DFT results

compound & space group & system & method & remark & result \\
\hline
4H-SiC & - & point defect Pt$_{\mathrm{Si}}$, 4H polytype, hexagonal silicon site, q = -1, 3 unpaired spins, without phonon-carrier scattering, defect density 1e20 cm⁻³, orientation-averaged & HSE06 (partly with r²SCAN force constants) + T-matrix and Boltzmann transport & the same calculation in r2SCAN missed its lab check on dopants that give free carriers; the defect's scattering is probably a little low; leaves out scattering by the defect's spin or reorientation; from a small supercell, whose images affect the defect strongly & phonon thermal conductivity at 300 K with defect-induced force-constant changes but no mass difference 295 W m⁻¹ K⁻¹ \\
BN & F-43m & Na on B's site, charge -2, no free-carrier scattering & HSE06 (partly with r²SCAN force constants) + T-matrix and Boltzmann transport & the same calculation in r2SCAN missed its lab check on dopants that give free carriers; the defect's scattering is probably a little low & lattice thermal conductivity at 300 K for a defect concentration of 1 × 10¹⁷ cm⁻³ 901 W m⁻¹ K⁻¹; phonon heat conductivity for 1 × 10¹⁸ defects per cubic centimetre at 300 K 869 W m⁻¹ K⁻¹; k$_L$ (300 K, defect conc. 1e19 cm⁻³) 708 W m⁻¹ K⁻¹; lattice thermal conductivity at 300 K for a defect concentration of 1 × 10²⁰ cm⁻³ 370 W m⁻¹ K⁻¹; phonon thermal conductivity at 300 K and a defect density of 1 × 10²¹ cm⁻³ 131 W m⁻¹ K⁻¹ \\
wurtzite ZnO & P6$_3$mc, No. 186 & point defect Be$_{\mathrm{Zn}}$, uncharged defects at 1E20/cm3, mean over crystal directions & HSE06 (partly with r²SCAN force constants) + T-matrix and Boltzmann transport & the same calculation in r2SCAN missed its lab check & lattice thermal conductivity (T = 300 K, boundary mean free path Λ$_b$ = 20 nm) 9.67 W m⁻¹ K⁻¹; lattice thermal conductivity (T = 300 K, boundary mean free path Λ$_b$ = 100 nm) 18.6 W m⁻¹ K⁻¹; lattice thermal conductivity (T = 300 K, boundary mean free path Λ$_b$ = 1000 nm) 31.7 W m⁻¹ K⁻¹ \\
β-Si3N4 & P63/m & H on N's site, 2c (on the threefold axis) N site, neutral, H relaxed off the site, 1e20 defects/cm³, averaged over directions & r²SCAN + T-matrix and Boltzmann transport & this method missed its lab check; this method makes the pure crystal's conductivity far too high; rough, as an atom is too loosely held to be harmonic & κ$_L$ (300 K, defect mass perturbation only) 192 W m⁻¹ K⁻¹; phonon thermal conductivity at 300 K with defect-induced force-constant changes but no mass difference 79.3 W m⁻¹ K⁻¹ \\
aluminum nitride & - & bismuth at the aluminum position, defect charge +2, conc. 1E20 cm-3, w/o free-carrier scattering, directional avg. & PBEsol (partly with r²SCAN force constants) + T-matrix and Boltzmann transport & the same calculation in r2SCAN missed its lab check on dopants that give free carriers; the defect's scattering is probably a little low; from a small supercell, whose images affect the defect strongly & phonon thermal conductivity at 300 K with defect-induced force-constant changes but no mass difference 198 W m⁻¹ K⁻¹ \\
monoclinic HfO2 & P21/c & B on Hf's site, charge -1, B relaxed off the site, like an interstitial beside a vacancy, no free-carrier scattering, 1e20 defects/cm³, axes a < b < c & r²SCAN + T-matrix and Boltzmann transport & this method missed its lab check on dopants that give free carriers; the defect's scattering is probably a little low; the host's anharmonic force constants fit less well than usual & lattice thermal conductivity κ$_{lat}$ in the [100] direction at 300 K 9.94 W m⁻¹ K⁻¹; κ$_{ph}$ (∥ b, T = 300 K) 10.8 W m⁻¹ K⁻¹; lattice thermal conductivity perpendicular to the ab plane at 300 K 8.65 W m⁻¹ K⁻¹ \\
bixbyite In$_2$O$_3$ & Ia-3, No. 206 & point defect Na$_{\mathrm{In}}$, In position of site symmetry C2, charge state 0, defect density 1E20/cm³ & PBEsol (partly with r²SCAN force constants) + T-matrix and Boltzmann transport & the same calculation in r2SCAN missed its lab check & κ$_L$ (300 K, defect mass perturbation only) 12.3 W m⁻¹ K⁻¹; phonon thermal conductivity at 300 K with defect-induced force-constant changes but no mass difference 9.91 W m⁻¹ K⁻¹ \\
corundum (Al$_2$O$_3$) & - & point defect Rh$_{\mathrm{Al}}$, with 1 × 10²⁰ cm⁻³ of charge-neutral defects & PBEsol (partly with r²SCAN force constants) + T-matrix and Boltzmann transport & the same calculation in r2SCAN missed its lab check & lattice thermal conductivity perpendicular to the c axis at 300 K 29.3 W m⁻¹ K⁻¹; lattice contribution to the thermal conductivity in the c direction at 300 K 29.3 W m⁻¹ K⁻¹ \\
GaInZnO$_4$ & R3m, No. 160 & point defect Ti$_{\mathrm{Zn}}$, ordered cell, q = +2, no phonon-electron scattering, n$_{def}$ = 1e20 cm⁻³, isotropic average & r²SCAN + T-matrix and Boltzmann transport & this method missed its lab check on dopants that give free carriers; the defect's scattering is probably a little low; the real, disordered material conducts heat much less well & lattice thermal conductivity (T = 300 K, boundary mean free path Λ$_b$ = 20 nm) 5.09 W m⁻¹ K⁻¹; lattice thermal conductivity (T = 300 K, boundary mean free path Λ$_b$ = 100 nm) 8.78 W m⁻¹ K⁻¹; lattice thermal conductivity (T = 300 K, boundary mean free path Λ$_b$ = 1000 nm) 14.9 W m⁻¹ K⁻¹ \\
wurtzite GaN & P6$_3$mc, No. 186 & point defect Ag$_{\mathrm{Ga}}$, -2 charge state, 1 × 10²⁰ defects per cm³, excluding scattering by free carriers, isotropic average & HSE06 (partly with r²SCAN force constants) + T-matrix and Boltzmann transport & the same calculation in r2SCAN missed its lab check on dopants that give free carriers & κ$_L$ (300 K, defect mass perturbation only) 183 W m⁻¹ K⁻¹ \\
wurtzite BeO & - & point defect C$_{\mathrm{Be}}$, defect charge -4, off-center C resembling an interstitial next to a vacancy, scattering by free carriers excluded, 1e20 defects per cm³ & HSE06 (partly with r²SCAN force constants) + T-matrix and Boltzmann transport & the same calculation in r2SCAN missed its lab check on dopants that give free carriers; the defect's scattering is probably a little low & lattice thermal conductivity perpendicular to the c axis at 300 K 94.4 W m⁻¹ K⁻¹; lattice contribution to the thermal conductivity in the c direction at 300 K 97.6 W m⁻¹ K⁻¹ \\
C & Fd-3m, No. 227 & point defect Ce$_{\mathrm{C}}$, with 1 × 10²⁰ cm⁻³ of charge-neutral defects & HSE06 (partly with r²SCAN force constants) + T-matrix and Boltzmann transport & the same calculation in r2SCAN missed its lab check; from a small supercell, whose images affect the defect strongly & lattice thermal conductivity (T = 300 K, boundary mean free path Λ$_b$ = 20 nm) 60.7 W m⁻¹ K⁻¹; lattice thermal conductivity (T = 300 K, boundary mean free path Λ$_b$ = 100 nm) 156 W m⁻¹ K⁻¹; lattice thermal conductivity (T = 300 K, boundary mean free path Λ$_b$ = 1000 nm) 279 W m⁻¹ K⁻¹ \\
periclase (MgO) & - & point defect F$_{\mathrm{O}}$, N$_{defect}$ = 1e20 cm^-3, charge state +1, free-carrier scattering omitted & PBEsol (partly with r²SCAN force constants) + T-matrix and Boltzmann transport & the same calculation in r2SCAN missed its lab check on dopants that give free carriers; the defect's scattering is probably a little low & phonon thermal conductivity at 300 K with defect-induced force-constant changes but no mass difference 49.4 W m⁻¹ K⁻¹ \\
zinc blende GaP & - & point defect F$_{\mathrm{P}}$, 1×10²⁰ cm⁻³ neutral defects, fluorine relaxed off-site into a vacancy–interstitial-like configuration & HSE06 (partly with r²SCAN force constants) + T-matrix and Boltzmann transport & the same calculation in r2SCAN missed its lab check & κ$_L$ (300 K, defect mass perturbation only) 110 W m⁻¹ K⁻¹; phonon thermal conductivity at 300 K with defect-induced force-constant changes but no mass difference 32.8 W m⁻¹ K⁻¹ \\
zinc blende GaAs & - & point defect O$_{\mathrm{As}}$, charge state -1, off-center O, free-carrier scattering neglected, defect concentration 1×10²⁰ cm⁻³ & HSE06 (partly with r²SCAN force constants) + T-matrix and Boltzmann transport & the same calculation in r2SCAN missed its lab check on dopants that give free carriers; the defect's scattering is probably a little low; from a small supercell, whose images affect the defect strongly & phonon thermal conductivity at 300 K with defect-induced force-constant changes but no mass difference 14.5 W m⁻¹ K⁻¹ \\
zinc-blende AlP & F-43m & Cl on P's site, charge +2, no free-carrier scattering, 1e20 defects/cm³ & PBEsol (partly with r²SCAN force constants) + T-matrix and Boltzmann transport & the same calculation in r2SCAN missed its lab check on dopants that give free carriers; the defect's scattering is probably a little low & phonon thermal conductivity at 300 K with defect-induced force-constant changes but no mass difference 43.5 W m⁻¹ K⁻¹ \\